DFT results

HSE06 hybrid DFT run on Cu2LaO4 [C2/c, monoclinic] finished: calculated Eg^dir = 2.13 eV, calculated density = 6.52 g/cm3, energy relative to competing phases = 9 meV per atom
r2SCAN meta-GGA run on VSc2CoN4 [P-1, triclinic] finished: formation energy per atom = -1.31 eV/atom
r²SCAN+rVV10 run on Cr2InBS6 [P2_1/c, monoclinic] finished: calculated density = 3.96 g/cm3, energy relative to competing phases = 42 meV per atom, cohesive energy per atom = 4.29 eV/atom
r²SCAN+rVV10 run on BiAuO5S [P2_1/c, monoclinic] finished: calculated Eg^dir = 2.55 eV